fluorinated m-HfO$_2$ (001) bearing 7.6 bridge-bonded F per nm², recoil ejection of F from the surface, outermost F atom held by 2 F-Hf bonds to the surface, recoil direction 50° from the outward normal with random open azimuth, 1.06 nm² cell, 0 K; r²SCAN molecular dynamics (remark: not checked against measurements; a weaker kick sends it skimming sideways, and might free it in the end; from the kinematics of one elastic head-on hit from behind, so not a sputtering threshold); minimum He projectile energy E$_{min}$ for the threshold recoil: 23.6 eV; minimum Ne projectile energy E$_{min}$ for the threshold recoil: 13.6 eV; minimum Ar projectile energy E$_{min}$ for the threshold recoil: 15.5 eV; minimum Kr projectile energy E$_{min}$ for the threshold recoil: 22.5 eV; minimum Xe projectile energy E$_{min}$ for the threshold recoil: 30.7 eV; electron beam energy at the knock-on threshold: 106 keV